DFT results

Formula & Symmetry & System & Method & Remark & Result \\
\hline
regular germanium-germanium bond close to the Ge(001)/nitrided GeO$_2$ interface & - & 1.1 Å into the Ge from interface 2, at a site bonded to 3 Ge + 1 N & HSE06 & one site in one model; one charge is only metastable; its rebonding leaves an atom further out short of a bond; this method missed its lab check; includes rebonding & configuration-coordinate difference ΔQ between the +1 and 0 charge states 14.5 amu^½ Å \\
β-Si$_3$N$_4$ & - & complex formed by a hydrogen interstitial and a vacancy on the silicon sublattice (H$_{i}$–V$_{Si}$), total spin moment of 1 μB in the -2 charge state and 0 μB in the -3 charge state & HISS & one charge is never the lowest (negative U) & configuration-coordinate difference ΔQ between the q = -2 and q = -3 equilibrium geometries 1.28 amu^½ Å; largest atom displacement on changing charge state, -2/-3 0.13 angstrom \\
4H-SiC & - & complex formed by magnesium substituting for silicon and a carbon-on-silicon antisite defect (MgSi–CSi), at the h site of Si and the k site of Si, spin moment 3 μB in charge state +1 and 2 μB in charge state 0 & DD-r²SCAN & the spin is unsure & configuration-coordinate difference ΔQ between the q = +1 and q = 0 equilibrium geometries 0.83 amu^½ Å; largest atom displacement on changing charge state, +1/0 0.09 angstrom \\
monoclinic ZrO$_2$ & - & tin substituting for zirconium (SnZr), total spin moment of 1 μB in the -1 charge state and 0 μB in the -2 charge state & HSE06 & one charge is never the lowest (negative U) & configuration-coordinate difference ΔQ between the q = -1 and q = -2 equilibrium geometries 1.97 amu^½ Å; largest atom displacement on changing charge state, -1/-2 0.19 angstrom \\
zinc-blende GaAs & F-43m & Rh on Ga's site, net spin 2 μB at charge 0 and 3 μB at charge -1 & r2SCAN & the spin is unsure & configuration-coordinate difference ΔQ between the q = 0 and q = -1 equilibrium geometries 2.19 amu^½ Å; largest atom displacement on changing charge state, 0/-1 0.09 angstrom \\
C & Fd-3m & Cd on C's site, net spin 1 μB at charge -1 and 0 μB at charge -2 & HSE06 & - & configuration-coordinate difference ΔQ between the q = -1 and q = -2 equilibrium geometries 0.56 amu^½ Å; largest atom displacement on changing charge state, -1/-2 0.04 angstrom \\
cubic Y$_2$O$_3$ & Ia$\bar{3}$ & scandium substituting for yttrium (ScY), Y site type: 6 × O at mean 2.28 Å, spin polarization 1 μB at q = +1 and 0 μB at q = 0 & DD-r²SCAN & - & configuration-coordinate difference ΔQ between the q = +1 and q = 0 equilibrium geometries 2.82 amu^½ Å; largest atom displacement on changing charge state, +1/0 0.20 angstrom \\
HfO$_2$ & Pca2$_1$ & magnesium substituting for hafnium (MgHf), total spin moment of 0 μB in the 0 charge state and 1 μB in the -1 charge state & r2SCAN & one charge is never the lowest (negative U) & configuration-coordinate difference ΔQ between the q = 0 and q = -1 equilibrium geometries 5.74 amu^½ Å; largest atom displacement on changing charge state, 0/-1 0.90 angstrom \\
BN & F-43m & Mn on B's site, net spin 3 μB at charge +1 and 4 μB at charge 0, in a metastable form at charge +1 & DD-r²SCAN & - & configuration-coordinate difference ΔQ between the q = +1 and q = 0 equilibrium geometries 0.90 amu^½ Å; largest atom displacement on changing charge state, +1/0 0.11 angstrom \\
Si_Hf near the a-HfO$_2$/a-In$_3$GaZn$_2$O$_8$ interface & - & z = 0.2 Å into a-In$_3$GaZn$_2$O$_8$ (z = 0 at interface 1), bonding neighbors: 6 O & HSE06 & one site in one model; the glass itself may hold the carrier; includes a wider rearrangement of the stack; involves a charge at which the stack's own anions bond to each other; not converged with the cell's size; this method missed its lab check; includes rebonding & configuration-coordinate difference ΔQ between the +2 and 0 charge states 21.3 amu^½ Å \\
Si & - & complex formed by a sulfur substitutional and a platinum substitutional (SSi–PtSi), total spin moment of 0 μB in the +2 charge state and 1 μB in the +1 charge state & HISS & - & configuration-coordinate difference ΔQ between the q = +2 and q = +1 equilibrium geometries 1.52 amu^½ Å; largest atom displacement on changing charge state, +2/+1 0.10 angstrom \\
AlAs & - & aluminum-on-arsenic antisite defect (AlAs), total spin moment of 1 μB in the -1 charge state and 0 μB in the -2 charge state & HISS & - & configuration-coordinate difference ΔQ between the q = -1 and q = -2 equilibrium geometries 1.92 amu^½ Å; largest atom displacement on changing charge state, -1/-2 0.10 angstrom \\
zincblende Si$_{0.5}$Ge$_{0.5}$ & - & zinc substituting for silicon (ZnSi), ordered alloy, total magnetic moment 2 μB for q = 0 and 1 μB for q = -1 & HSE06 & the spin is unsure; depends on the cell's size & configuration-coordinate difference ΔQ between the q = 0 and q = -1 equilibrium geometries 1.32 amu^½ Å; largest atom displacement on changing charge state, 0/-1 0.06 angstrom \\
rutile GeO$_2$ & P4$_2$/mnm & silver substituting for germanium (AgGe), total spin moment of 2 μB in the -1 charge state and 1 μB in the -2 charge state & DD-r²SCAN & - & configuration-coordinate difference ΔQ between the q = -1 and q = -2 equilibrium geometries 1.24 amu^½ Å; largest atom displacement on changing charge state, -1/-2 0.13 angstrom \\
GaN & - & complex formed by zinc substituting for gallium and lithium substituting for gallium (ZnGa–LiGa), total spin moment of 2 μB in the -1 charge state and 1 μB in the -2 charge state & DD-r²SCAN & the pair isn't bound at some charges & configuration-coordinate difference ΔQ between the q = -1 and q = -2 equilibrium geometries 1.84 amu^½ Å; largest atom displacement on changing charge state, -1/-2 0.18 angstrom \\
ordered Hf$_{0.5}$Zr$_{0.5}$O$_2$ & Pc & sulfur substituting for oxygen (SO), on the O sublattice with 2 Hf and 2 Zr neighbours, average bond length 2.19 Å, total magnetization 1 μB for q = +5 and 0 μB for q = +4, in a metastable structure at q = +4 & r2SCAN & it has rearranged away from the named sites; one charge is never the lowest (negative U); an unsure charge correction; a lower structure may be missing & configuration-coordinate difference ΔQ between the q = +5 and q = +4 equilibrium geometries 6.91 amu^½ Å; largest atom displacement on changing charge state, +5/+4 0.90 angstrom \\